monoclinic MgMo2O7 [P21/c] was studied in HSE06, of the electrons alone, at long wavelengths, where its refraction index equals 1.676 and its birefringence δ equals 0.092.
Within HSE06, of the electrons alone, at long wavelengths, Ti3W2O12 [Pbcn] is found to have a refraction index of 2.023 and a birefringence δ of 0.057.
Within r2SCAN, of the electrons alone, at long wavelengths, orthorhombic HfLa2Se5 [Pnma] is found to have a refraction index of 3.071 and a birefringence δ of 0.122.
Experimentally, MgF2 (P42/mnm) has a refractive index of 1.38 (approximate) and a size of the birefringence of 0.012 (single crystal, at 589.3 nm). MgF2 [Pbcn] was studied in r2SCAN, of the electrons alone, at long wavelengths, where its refraction index equals 1.402 and its birefringence δ equals 0.009.
Zr3TiO8 [I-42m] was studied in r2SCAN, of the electrons alone, at long wavelengths, where its refraction index equals 2.292 and its birefringence δ equals 0.142.
GaOF [P41212] was studied in HSE06, of the electrons alone, at long wavelengths, where its refraction index equals 1.660 and its birefringence δ equals 0.061.
Within HSE06, of the electrons alone, at long wavelengths, orthorhombic BGaMgO4 [Pnma] is found to have a refraction index of 1.751 and a birefringence δ of 0.039.
Within PBEsol+U, on the structure from r2SCAN, of the electrons alone, at long wavelengths, 8H hexagonal perovskite Ba2CrO6Ta is found to have a refraction index of 2.314 and a birefringence δ of 0.044.
Within HSE06, of the electrons alone, at long wavelengths, Ba3La4O9 [R3] is found to have a refraction index of 1.930 and a birefringence δ of 0.011.
Within HSE06, of the electrons alone, at long wavelengths, InGa3O6 [P-1] is found to have a refraction index of 1.905 and a birefringence δ of 0.054.
Experimentally, O2Ti (Pbca) has a refractive index of 2.586 (brookite, at 589 nm, single value listed) and a size of the birefringence of 0.117 (brookite, single crystal, at 589 nm). brookite (O2Ti) was studied in HSE06, of the electrons alone, at long wavelengths, where its refraction index equals 2.368 and its birefringence δ equals 0.096.
Within HSE06, on the structure from r2SCAN, of the electrons alone, at long wavelengths, orthorhombic GdLiO2 [Pnma] is found to have a refraction index of 1.875 and a birefringence δ of 0.112.